DFT results

harmonic transition-state theory on optB88-vdW//rev-vdW-DF2 run on the reaction Ru(CH2CHCHCH2)(PhEt)* → Ru(CH2CHCHCH2)* + PhEt* on Ru(0001) precovered with 5.0 O per nm², 1.59 nm² cell, PhEt: ethylbenzene (remark: the same calculation in rev-vdW-DF2 missed its lab check on clean surfaces' barriers; a pose with a barely broken bond is lower; an adsorbed state may be short-lived; may be too fast, as any rise to the separated fragments isn't counted) finished: log10 of the forward rate constant in s⁻¹ (200 °C) = 11.1, log10 of the forward rate constant in s⁻¹ (300 °C) = 11.5, log10 of the forward rate constant in s⁻¹ (400 °C) = 11.7
harmonic transition-state theory on rev-vdW-DF2 run on decomposition of surface-bound CH3CH2OH to surface-bound CH2CH2OH and H on Rh(111) with 3.0 coadsorbed PF3 per nm², 1.01 nm² cell (remark: this method missed its lab check on clean surfaces' barriers) finished: log10 of the forward rate constant in s⁻¹ (200 °C) = 7.0, log10 of the forward rate constant in s⁻¹ (300 °C) = 7.9, log10 of the forward rate constant in s⁻¹ (400 °C) = 8.6, log10 of the backward rate constant in s⁻¹ (300 °C, per site at unit coverages) = 7.6
harmonic transition-state theory on optB88-vdW//rev-vdW-DF2 run on step H2O2* → OOH* + H* on hfac-precovered Ir(111) (1.9 hfac/nm²), 1.61 nm² cell, hfac: hexafluoroacetylacetonate (remark: the same calculation in rev-vdW-DF2 missed its lab check on clean surfaces' barriers; an adsorbed state may be short-lived; the barrier may be far too high, as the path may not begin at the reactant's lowest pose; only an estimate, as no saddle converged; may be too fast, as any rise to the separated fragments isn't counted; a reactant or product has no intact minimum; further bonds break past the saddle) finished: log10 of the forward rate constant in s⁻¹ (200 °C) = 7.1, log10 of the forward rate constant in s⁻¹ (300 °C) = 8.1, log10 of the forward rate constant in s⁻¹ (400 °C) = 8.9